GeSnO4 in C2 / HSE06 / calculated band gap Eg 4.31 eV
Ti3Ge in Pm-3n / r²SCAN / calculated band gap Eg 0.00 eV
CoNi4Ag3 in P4mm, +1.5% biaxial strain in the (100) plane / r²SCAN / calculated band gap Eg 0.00 eV
Zn3SeTe2 in C222 / HSE06 / calculated band gap Eg 1.19 eV
Pb5Sn2S7 in Immm, on the lattice of Pb5Sn2Se7 / SOGGA / calculated band gap Eg 0.23 eV
C12H12N2S2 in P-1 / DSH / calculated band gap Eg 4.94 eV
Hf5MoC6 in C2/m / MVS / calculated band gap Eg 0.00 eV
YIr2B2 in Fddd / v2-sregTM / calculated band gap Eg 0.00 eV
NiPd5Si3 in I-4m2, uniaxial strain ∥ [100]: -0.5% / HSE06 / calculated band gap Eg 0.00 eV
Zr5In3 in Cmmm / HSE12s / calculated band gap Eg 0.00 eV
PbMgYTaO6 in F-43m / sX-LDA / calculated band gap Eg 4.23 eV
Sc5Cu4Al in P4/mmm, uniaxial strain ∥ [100]: +4.5% / PBEsol / calculated band gap Eg 0.00 eV
GaAl2N2As in P3m1 / HSE12s / calculated band gap Eg 0.00 eV
NiPt3O8 in P-3m1 / r²SCAN / calculated band gap Eg 0.84 eV
Pt5S8Se2 in P-3m1, uniaxial strain ∥ [1-100]: +3% / r²SCAN+rVV10 / calculated band gap Eg 0.42 eV
La4PSe3 in I4/mmm, +2.25% (001) biaxial strain, out-of-plane dimension fixed / PBEsol / calculated band gap Eg 0.00 eV
Mg2SnTe4 in I-42m / GW (G0W0 from PBE) / calculated band gap Eg 2.00 eV
BeHg3S4 in R3m / MN15 / calculated band gap Eg 2.45 eV
Ba2Li4Sn2SeS5Te2 in Cm / HSE06 / calculated band gap Eg 2.60 eV
C8H8Fe2N8O4S2 in P-1, under 0.5 GPa / HSE12s (remark: doubtful: a label or description may not fit the structure that was computed) / calculated band gap Eg 2.76 eV
PbHgZnTe3 in I4mm, under 1 GPa / OFR2 / calculated band gap Eg 0.00 eV
TaRuPd4 in F-43m, constrained to the TaRuNi4 lattice / LAK / calculated band gap Eg 0.00 eV
C16H22O8 in P-1 / GAM / calculated band gap Eg 2.72 eV
Hf3SnS5Se3 in P3m1 / r²SCAN / calculated band gap Eg 0.82 eV
PtCu3Al in Imm2 / PBEsol / calculated band gap Eg 0.00 eV
C22H10Cl4N2 in P-1, at 4 GPa / DD-RSH-CAM / calculated band gap Eg 2.67 eV
VMo2TaSe8 in P3m1 / HSEsol / calculated band gap Eg 0.00 eV
YCuO3 in Pbcm / r²SCAN / calculated band gap Eg 1.24 eV
C8H20Cu2I2N4S4 in P-1, +0.75% (010) biaxial strain / LDA / calculated band gap Eg 2.05 eV
Cr2OSBr2 in Pmmn, at 1 GPa / PBEsol+DMFT / calculated band gap Eg 1.08 eV
Ag4In3 in I4/mmm, at 10 GPa / r²SCAN / calculated band gap Eg 0.00 eV
MgCoIrSn in F-43m / HSE06 / calculated band gap Eg 0.00 eV